r2SCAN predicts that tetragonal ScMg4Pt5 (P4/mmm) has a small-sphere absorption in water over the 400–700 nm range of 23 μm²/μm³ and a small-sphere absorption in water over the 700–1350 nm range of 4.0 μm²/μm³.

r2SCAN gives Y3Mg2Au3Sn (Amm2) a small-sphere absorption in water over the 400–700 nm range of 18 μm²/μm³ and a small-sphere absorption in water over the 700–1350 nm range of 4.9 μm²/μm³.

r2SCAN gives orthorhombic Sc6Ni5Pd (Cmmm) a small-sphere absorption in water over the 400–700 nm range of 22 μm²/μm³ and a small-sphere absorption in water over the 700–1350 nm range of 8.9 μm²/μm³.

r2SCAN predicts that orthorhombic La5MgCo2 (Immm) has a small-sphere absorption in water over the 400–700 nm range of 17 μm²/μm³ and a small-sphere absorption in water over the 700–1350 nm range of 5.1 μm²/μm³.

r2SCAN gives Ca2MgNi3Ge4 (P-4m2) a small-sphere absorption in water over the 400–700 nm range of 27 μm²/μm³ and a small-sphere absorption in water over the 700–1350 nm range of 6.1 μm²/μm³.

r2SCAN gives Ca2Pt3Al4Si (P-4m2) a small-sphere absorption in water over the 400–700 nm range of 24 μm²/μm³ and a small-sphere absorption in water over the 700–1350 nm range of 4.8 μm²/μm³.

r2SCAN+rVV10 gives orthorhombic CaAgBi (Pnma) a small-sphere absorption in water over the 400–700 nm range of 8.0 μm²/μm³ and a small-sphere absorption in water over the 700–1350 nm range of 1.8 μm²/μm³.

r2SCAN gives orthorhombic Ta3WMo8 (Immm) a small-sphere absorption in water over the 400–700 nm range of 9.7 μm²/μm³ and a small-sphere absorption in water over the 700–1350 nm range of 4.0 μm²/μm³.

r2SCAN+rVV10 gives orthorhombic La3Bi2Sb (Immm) a small-sphere absorption in water over the 400–700 nm range of 11 μm²/μm³ and a small-sphere absorption in water over the 700–1350 nm range of 4.7 μm²/μm³.

r2SCAN gives orthorhombic RuRh6Pt5 (Immm) a small-sphere absorption in water over the 400–700 nm range of 7.3 μm²/μm³ and a small-sphere absorption in water over the 700–1350 nm range of 1.5 μm²/μm³.

r2SCAN predicts that tetragonal Lu2Ni2In (P4/mbm) has a small-sphere absorption in water over the 400–700 nm range of 19 μm²/μm³ and a small-sphere absorption in water over the 700–1350 nm range of 5.0 μm²/μm³.

r2SCAN gives hexagonal Mg4NiIrIn2 (P-6m2) a small-sphere absorption in water over the 400–700 nm range of 19 μm²/μm³ and a small-sphere absorption in water over the 700–1350 nm range of 6.4 μm²/μm³.

r2SCAN+rVV10 predicts that cubic Na3Sn4Cl12 (Im-3) has a small-sphere absorption in water over the 400–700 nm range of 0.99 μm²/μm³ and a small-sphere absorption in water over the 700–1350 nm range of 0.95 μm²/μm³.

r2SCAN predicts that CaY2ZrAs4 (P2/m) has a small-sphere absorption in water over the 400–700 nm range of 14 μm²/μm³ and a small-sphere absorption in water over the 700–1350 nm range of 4.8 μm²/μm³.

r2SCAN predicts that tetragonal Sc4Ag3Ga (P4/mmm) has a small-sphere absorption in water over the 400–700 nm range of 23 μm²/μm³ and a small-sphere absorption in water over the 700–1350 nm range of 8.2 μm²/μm³.

r2SCAN gives rhombohedral YMg3Cu8 (R3m) a small-sphere absorption in water over the 400–700 nm range of 23 μm²/μm³ and a small-sphere absorption in water over the 700–1350 nm range of 3.0 μm²/μm³.